Q: What does r²SCAN give for dysprosium vanadate (I4₁/amd)?
A: The high-frequency dielectric constant is 3.99, the ionic permittivity is 6.98, the n is 2.00, the linear birefringence is 0.191, the below-gap reflectance is 0.111 and the electronic polarizability volume is 9.48 Å³ per formula unit.

Q: What does r²SCAN give for Ba₃CaO₄ (Amm2) (remark: has imaginary modes)?
A: The high-frequency dielectric constant is 3.78, the n is 1.95, the linear birefringence is 0.022, the below-gap reflectance is 0.103, the electronic polarizability volume is 18.4 Å³ per formula unit and the highest infrared-active longitudinal optical mode frequency is 458 cm-1.

Task: estimate the r2SCAN and HSE06 result for Cu3Nb2O8 (P-1).
Answer: high-frequency dielectric constant 4.05, ionic permittivity 6.86, n 2.01, linear birefringence 0.247, below-gap reflectance 0.113 and electronic polarizability volume 20.6 Å³ per formula unit

Q: What does HSE give for SrSn₂Se₃ (Immm)?
A: The high-frequency dielectric constant is 14.2, the n is 3.77, the linear birefringence is 0.979, the below-gap reflectance is 0.337 and the electronic polarizability volume is 33.0 Å³ per formula unit.

Q: What does HSE give for ZnInAlS4 (I-4)?
A: The high-frequency dielectric constant is 4.91, the n is 2.22, the linear birefringence is 0.013, the below-gap reflectance is 0.143 and the electronic polarizability volume is 21.5 Å³ per formula unit.

Task: estimate the r2SCAN+U and HSE06 result for manganese(III) phosphate (C2/c).
Answer: high-frequency dielectric constant 3.57, ionic permittivity 5.11, n 1.89, linear birefringence 0.203, below-gap reflectance 0.095 and electronic polarizability volume 7.29 Å³ per formula unit
When MnPO4 (purpurite, Pnma) is measured, the refractive index is 1.92 (single crystal, at 589 nm, greatest principal value) and the size of the birefringence is 0.07 (at 589 nm).

Q: What does HSE give for 2H-barium cobaltite?
A: The high-frequency dielectric constant is 5.17, the n is 2.27, the linear birefringence is 0.684, the below-gap reflectance is 0.151 and the electronic polarizability volume is 9.19 Å³ per formula unit.

Q: What does r²SCAN give for half-Heusler TmNiBi?
A: The high-frequency dielectric constant is 20.1, the ionic permittivity is 2.90, the n is 4.49, the linear birefringence is 0.000, the below-gap reflectance is 0.404 and the electronic polarizability volume is 13.3 Å³ per formula unit.

Q: What does HSE give for strontium selenite (P2₁/m)?
A: The high-frequency dielectric constant is 3.12, the n is 1.77, the linear birefringence is 0.117, the below-gap reflectance is 0.077 and the electronic polarizability volume is 7.57 Å³ per formula unit.

Task: estimate the r²SCAN result for BiRhF₆ (R3̄).
Answer: high-frequency dielectric constant 3.35, ionic permittivity 6.13, n 1.83, linear birefringence 0.079, below-gap reflectance 0.086 and electronic polarizability volume 12.3 Å³ per formula unit

Task: estimate the HSE result for BaGeRuO6 (P312).
Answer: high-frequency dielectric constant 4.58, n 2.14, linear birefringence 0.371, below-gap reflectance 0.132 and electronic polarizability volume 16.8 Å³ per formula unit

Q: What does r2SCAN and r2SCAN+rVV10 give for Cd4TeSe3 (R3m)?
A: The high-frequency dielectric constant is 6.95, the ionic permittivity is 3.34, the n is 2.64, the linear birefringence is 0.018, the below-gap reflectance is 0.202 and the electronic polarizability volume is 37.9 Å³ per formula unit.